W(110)/a-SiO2/W(110) MIM structure with 1.8 added oxygen atoms per nm², W atom (bonded to 1 O at 2.31 Å and 8 W at 2.65 to 3.18 Å; in the electrode's outer plane) in a stack
functional: r2SCAN meta-GGA
remark: one small model of the interface; the stack has a lower, rebuilt form
Bader charge on W in the ground state: 0.19 e

bare Ru(0001) surface, W atom (in F3W; bonded to 3 F, and to 2 Ru of the surface) of the adsorbed product of the step WF4* → WF3* + F* (earlier: WF6 dissociates at its bond to F, then the fragment gives F to the face), coverage 0.99 per nm²
functional: r²SCAN on r²SCAN+rVV10 geometries
remark: the product may have lower forms
Bader charge on W in the ground state: 1.84 e
q_Bader(W) with the core hole (hole charge included): 1.42 e
Bader electron gain ΔN of the adsorbate in response to core ionization (overestimates the transferred charge): 1.31

bare W(110) surface, surface W atom (bonded to 10 W, and to Cl of the adsorbate; level with the adsorbate-free surface's top heavy atom; one of 7 alike) beside reacted WCl5 (split into Cl3W (on W) and 2 × Cl (on W)), coverage 0.88 per nm²
functional: r²SCAN on r²SCAN+rVV10 geometries
remark: other products may be lower
Bader charge on W in the ground state: 0.12 e
q_Bader(W) with the core hole (hole charge included): -0.44 e
max–min spread in initial-state W 4f7/2 chemical shifts among like atoms: 0.17 eV

bare Mo(110) surface, W atom (in F3W; bonded to 3 F, and to 2 Mo of the surface) of the adsorbed product of the step WF4* → WF3* + F* (earlier: WF6 dissociates at its bond to F, then the fragment gives F to the face), coverage 0.89 per nm²
functional: r²SCAN on r²SCAN+rVV10 geometries
remark: the product may have lower forms
Bader charge on W in the ground state: 1.25 e
q_Bader(W) with the core hole (hole charge included): 0.82 e
Bader electron gain ΔN of the adsorbate in response to core ionization (overestimates the transferred charge): 1.35

2H-WS2 [P63/mmc], N on S's site next to a vacancy of S, 2H polytype, at the measured lattice, charge -1
functional: r2SCAN meta-GGA
atoms-in-molecules (AIM) charge of one tungsten atom 3.4 Å from the defect's center: 1.15 e
atoms-in-molecules (AIM) charge of one tungsten atom 3.5 Å from the defect's center: 1.50 e
S Bader charge (mean of 4 atoms, 4.1 Å from defect centre): -0.71 e
atoms-in-molecules (AIM) charge of one sulfur atom 4.6 Å from the defect's center: -0.72 e
atoms-in-molecules (AIM) charge of one sulfur atom 4.7 Å from the defect's center: -0.71 e

bare monoclinic HfO2(001), W atom (in F5W; bonded to 5 F, and to O of the surface) of reacted WF6 (split into F5OW (with O from the slab, on Hf) and F (on Hf)), coverage 0.95 per nm²
functional: r²SCAN on r²SCAN+rVV10 geometries
remark: the surface is metastable, as it has a lower form; other products may be lower
Bader charge on W in the ground state: 3.20 e

amorphous Ta36Si14N50 with one Ta atom replaced by W, mean over sites
functional: r2SCAN meta-GGA
remark: a learned potential made the glass
net Bader charge of W: 1.35 e
QTAIM atomic volume of W: 12.9 Å^3
magnetic moment of W: 0.0 μ_B
nearest-neighbor distance of W: 2.05 angstrom

W(110)/a-HfO2/W(110) MIM structure with 6.2 added oxygen atoms per nm², W atom (bonded to 1 O at 2.10 Å, 8 W at 2.52 to 3.20 Å and 1 Hf at 2.92 Å; 0.3 Å into the electrode from the electrode's outer plane) in a stack
functional: r2SCAN meta-GGA
remark: one small model of the interface; the stack has a lower, rebuilt form
Bader charge on W in the ground state: 0.13 e